First-principles data

C6H11NSe5 [P1, no. 1]; LDA; theoretical band gap 1.4 eV
TaW7 [P4/mmm, no. 123]; HSE03; theoretical band gap 0.0 eV
SnS3 [P2_1/m, no. 11], pressurized to 1.5 GPa; HSE06; theoretical band gap 0.6 eV
zirconium triselenide (ZrSe3) [P2_1/m, no. 11]; r2SCAN+D3(BJ); theoretical band gap 0.6 eV; vs measured: optical gap 1.25 eV (ZrSe3 type)
NaBSe2 [I-42d]; PBEsol; theoretical band gap 2.4 eV
VCdBr4 [C2/m], spins up-up-down; DSH; theoretical band gap 4.2 eV
InAl2Sb3 [Imm2], +1.5% shear strain between [010] and [100]; PBEsol; theoretical band gap 0.8 eV
SBr3 [Cm]; GLLB-SC; theoretical band gap 2.7 eV
Ba2CuP2 [Cmc2_1, no. 36]; HSEsol; theoretical band gap 0.0 eV
C3H9Br2IS [C2/c, no. 15]; rev-vdW-DF2; theoretical band gap 2.4 eV
Ti3VB4 [Cm, no. 8], -0.75% strain applied along the [100] axis; LAK; theoretical band gap 0.0 eV
ScOF [R-3m]; PBEsol; theoretical band gap 4.4 eV
Co4Pt5Cu [P4/mmm], +3% biaxial strain in the (001) plane; HISS; theoretical band gap 0.0 eV
dibarium trisilicate (Ba2Si3O8) [P2_1, no. 4], under biaxial strain of +1.5% in the (001) plane; HSE06; theoretical band gap 6.2 eV
MnCo2Ga3 [P4/mmm, no. 123], at the lattice parameters of MnCo2Al3; HSEsol; theoretical band gap 0.0 eV
CaRhCl6 [R-3, no. 148]; PBEsol; theoretical band gap 0.0 eV
InCu5 [P-3m1, no. 164], at the lattice parameters of AgCu5; TM; theoretical band gap 0.0 eV
ordered Zr0.5Ti0.5S2 [C2/m, no. 12]; HSE06+D3(BJ); theoretical band gap 1.1 eV
AgTeS2 [Pmn2_1, no. 31], ε_biax = +2% in the (010) plane, all other strains zero; HISS+SOC; theoretical band gap 0.0 eV
SnBrI [Pnma, no. 62], under biaxial strain of +0.5% in the (001) plane; DD-PBE0; theoretical band gap 3.2 eV
ordered BeS0.5Se0.5 [I-42d, no. 122]; GLLB-SC; theoretical band gap 4.5 eV
RhCu7 [Fm-3m, no. 225], under biaxial strain of -1% in the (001) plane; r2SCAN; theoretical band gap 0.0 eV
Ba2GaAgO4 [P4/mmm, no. 123]; HSE06; theoretical band gap 2.7 eV
A15 Mo3Al, +2% strain applied along the [111] axis; HSE06; theoretical band gap 0.0 eV; vs measured: unstrained Mo3Al (A15, Pm-3n): band gap 0 eV (a metal, no gap)